r2SCAN gives Sr$_5$BiCuTi$_5$O$_{18}$ (P3, trigonal) (remark: the magnetic order is undecided) a maximum on-site magnetic moment of 1.03 Bohr magnetons, a saturation magnetization of 0.06 T and an energy change from FM to the most stable non-FM ordering of 0.0 meV per magnetic atom. r2SCAN+U gives MgNb$_7$V$_7$AsO$_{32}$ (P1, triclinic) a maximum on-site magnetic moment of 1.45 Bohr magnetons, a saturation magnetization of 0.00 T and an energy change from FM to the most stable non-FM ordering of -4 meV per magnetic atom. r2SCAN+rVV10 gives Sn$_{12}$V$_5$S$_{22}$ (P$\bar{1}$, triclinic) (remark: the magnetic order is undecided) a maximum on-site magnetic moment of 1.26 Bohr magnetons, a saturation magnetization of 0.08 T, a Fermi-level spin polarization magnitude of 36 % and an energy change from FM to the most stable non-FM ordering of 0.0 meV per magnetic atom. r2SCAN gives NaNiVO$_4$ (P4$_1$22, tetragonal) a maximum on-site magnetic moment of 1.62 Bohr magnetons, a saturation magnetization of 0.00 T and an energy change from FM to the most stable non-FM ordering of -1 meV per magnetic atom.